Calculated properties

Crystal; Space group; System; Theory; Remark; Result
LaPdInO4; I4mm; at 16 GPa; GGA-PBE; -; calculated band gap 0.0 eV
cubic Laves phase ScAl2; -; under an applied pressure of 6 GPa; r²SCAN; -; volume 17 Å³/atom
WTaTe4; -; 2D form, biaxially strained in plane by +1.5%; DFT-LDA; doubtful; energy relative to the unstrained cell 6.121 meV/atom
lithium tetrathioantimonate (Li3SbS4); #217; -; AM05; -; hole mass (harmonic mean over directions) 0.742 m_e